DFT results

HSE06 ΔSCF on r²SCAN geometries predicts that the complex formed by a Ge substitutional on La and a F substitutional on O in A-type La₂O₃ (charge 0, on the O site with 4 La at 2.37 to 2.45 Å, atom: F with 3 La at 2.46 to 2.50 Å, 3 O at 2.81 to 3.09 Å and 1 Ge at 3.05 Å, part of the defect) (remark: such values missed their lab check, which had only other elements) has a core-level F 1s binding-energy shift (relative to F on O's site at charge +1) of -0.63 eV.
r²SCAN ΔSCF on r²SCAN+rVV10 geometries predicts that an F atom (bonded to Ta of the surface) of reacted CF3 (split into CF2 (on Ta) and F (on Ta)) on adsorbate-free cubic-phase TaN(100) with structural distortion (at a coverage of 0.65/nm²) (remark: not checked against measurements; the thin slab distorts; the surface is metastable, as it has a lower form; the slab is probably too thin, so it may be 0.4 eV off; other products may be lower) has a core-level F 1s binding-energy shift (relative to F bonded to H in gaseous HF, after adding the adsorbate-free surface's work function) of -6.77 eV, an initial-state part of the F 1s shift (relative to F bonded to H in gaseous HF, after adding the adsorbate-free surface's work function) of -1.78 eV and a final-state (screening) part of the F 1s shift (relative to F bonded to H in gaseous HF, after adding the adsorbate-free surface's work function) of -4.99 eV.
HSE06 ΔSCF on r²SCAN+rVV10 geometries gives an F atom (bonded to Ta, and to Hf of the surface; F-Ta 2.11 Å, F-surface Hf 2.18 Å) of intact adsorbed TaF5 on amorphous HfO₂ surface with OH at an areal density of 6.7 nm⁻² (at a coverage of 0.84/nm²) (remark: not checked against measurements; one small patch, and a learned potential made the glass) a core-level F 1s binding-energy shift (relative to F bonded to Ta in gaseous TaF5, a mean over 5 such atoms) of -3.38 eV.
r²SCAN ΔSCF on r²SCAN+rVV10 geometries predicts that an F atom (bonded to C, and to Ru of the surface) of intact adsorbed CF2 on Ru(0001) surface with a 1/4 ML p(2×2) oxygen adlayer in hcp hollow sites (at a coverage of 0.99/nm²) (remark: not checked against measurements; at best metastable, as a reacted form is lower) has a core-level F 1s binding-energy shift (relative to F bonded to C in gaseous CF2, after adding the adsorbate-free surface's work function) of -4.87 eV, an initial-state part of the F 1s shift (relative to F bonded to C in gaseous CF2, after adding the adsorbate-free surface's work function) of -0.91 eV and a final-state (screening) part of the F 1s shift (relative to F bonded to C in gaseous CF2, after adding the adsorbate-free surface's work function) of -3.96 eV.
PBEsol ΔSCF on r²SCAN+rVV10 geometries gives an F atom (bonded to Ta; F-Ta 1.84 Å) of intact adsorbed TaF5 on α-cristobalite SiO2(101) with 4.9 single silanols per nm² (coverage 0.61 per nm²) (remark: not checked against measurements) a core-level F 1s binding-energy shift (relative to F bonded to Ta in gaseous TaF5, a mean over 5 such atoms) of -0.85 eV.
r²SCAN ΔSCF on r²SCAN+rVV10 geometries predicts that an F atom (in C4F6; bonded to C; F-C 1.34 Å; one of 3 alike) of reacted hexafluorobutadiene (inserted into a surface Ge-Si bond) on H:Si₀.₅Ge₀.₅(100)-(2×1) with both atoms of every dimer singly H-terminated (at a coverage of 0.82/nm²) (remark: not checked against measurements; one random arrangement of the alloy; other products may be lower) has a core-level F 1s binding-energy shift (relative to F bonded to C in gaseous C4F6, a weighted mean over 6 such atoms) of -2.07 eV, an initial-state part of the F 1s shift (relative to F bonded to C in gaseous C4F6, a weighted mean over 6 such atoms) of -0.39 eV and a final-state (screening) part of the F 1s shift (relative to F bonded to C in gaseous C4F6, a weighted mean over 6 such atoms) of -1.68 eV.
HSE06 ΔSCF on r²SCAN geometries gives the complex formed by an interstitial F atom and an Y substitutional on Zr in monoclinic ZrO₂ (charge -2, atom: F with 2 Zr at 2.22 to 2.28 Å, 7 O at 2.35 to 2.78 Å and 1 Y at 2.43 Å, part of the defect) (remark: such values missed their lab check, which had only other elements) a core-level F 1s binding-energy shift (relative to F on O's site at charge +1) of -2.11 eV.
r²SCAN ΔSCF predicts that Al on Mg's site next to F on O's site in MgO in Fm-3m (charge 0, atom: F with 5 Mg at 1.81 to 2.36 Å, part of the defect) (remark: such values missed their lab check, which had only other elements) has a core-level F 1s binding-energy shift (relative to F on O's site at charge +1) of -2.40 eV, an initial-state part of the F 1s shift (relative to F on O's site at charge +1) of -2.28 eV and a final-state (screening) part of the F 1s shift (relative to F on O's site at charge +1) of -0.12 eV.
r²SCAN ΔSCF predicts that the complex formed by an interstitial F atom and a Si vacancy in 4H-SiC in P6₃mc, #186 (4H polytype, charge -3, on the Si site with 4 C at 1.88 to 1.89 Å, atom: F with 1 C at 1.42 Å, part of the defect) (remark: such values missed their lab check, which had only other elements) has a core-level F 1s binding-energy shift (relative to F on C's site at charge +1) of -4.13 eV, an initial-state part of the F 1s shift (relative to F on C's site at charge +1) of -4.00 eV and a final-state (screening) part of the F 1s shift (relative to F on C's site at charge +1) of -0.13 eV.
r²SCAN ΔSCF on r²SCAN+rVV10 geometries gives an F atom (in C4F5; bonded to C; one of 5 alike) of reacted hexafluorobutadiene (split into C4F5 (on Co and Si) and F (on Si)) on (111)-oriented CoSi₂ with a bare surface ending in the atomic planes Si, Co, Si (at a coverage of 0.91/nm²) (remark: not checked against measurements; other products may be lower) a core-level F 1s binding-energy shift (relative to F bonded to C in gaseous C4F6, a weighted mean over 6 such atoms, after adding the adsorbate-free surface's work function) of -3.99 eV, an initial-state part of the F 1s shift (relative to F bonded to C in gaseous C4F6, a weighted mean over 6 such atoms, after adding the adsorbate-free surface's work function) of -1.35 eV and a final-state (screening) part of the F 1s shift (relative to F bonded to C in gaseous C4F6, a weighted mean over 6 such atoms, after adding the adsorbate-free surface's work function) of -2.64 eV.
RPBE ΔSCF on r²SCAN+rVV10 geometries predicts that an F atom (bonded to Si, and to Mo of the surface) of intact adsorbed SiMe3F on bare (110)-oriented molybdenum surface (at a coverage of 0.89/nm²) (remark: not checked against measurements; at best metastable, as a reacted form is lower) has a core-level F 1s binding-energy shift (relative to F bonded to Si in gaseous SiMe3F, after adding the adsorbate-free surface's work function) of -0.82 eV.
PBEsol ΔSCF on r²SCAN geometries gives F on O's site next to Sn on Ga's site in β-Ga2O3 in C2/m (charge 0, on the O site with 3 Ga at 1.84 to 1.94 Å and the Ga site with 6 O at 1.94 to 2.07 Å, atom: F with 2 Ga at 1.90 to 2.02 Å and 2 O at 2.45 to 2.47 Å, part of the defect) (remark: such values missed their lab check, which had only other elements) a core-level F 1s binding-energy shift (relative to F on O's site at charge +1) of -1.38 eV.
PBEsol ΔSCF on r²SCAN+rVV10 geometries predicts that an F atom (bonded to 2 Zn of the surface) of reacted ClF3 (split into ClF2 (on O and Zn) and F (on Zn)) on clean (101̄0) surface of wurtzite ZnO (at a coverage of 0.75/nm²) (remark: not checked against measurements; other products may be lower) has a core-level F 1s binding-energy shift (relative to F bonded to Cl in gaseous ClF3, a mean over 3 such atoms) of -4.30 eV.